First-principles data

Q: What does GFN1-xTB (tight binding) give for Ag (silver) (Im-3m)?
A: The elastic constant C11 is 98.70 GPa, the elastic constant C12 is 115.6 GPa and the elastic constant C44 is 45.34 GPa.

Task: estimate the TPSS result for PbTi2SnO6 (P4/mmm) (at p = 1.5 GPa).
Answer: hole mass (harmonic mean over directions) 0.389 m_e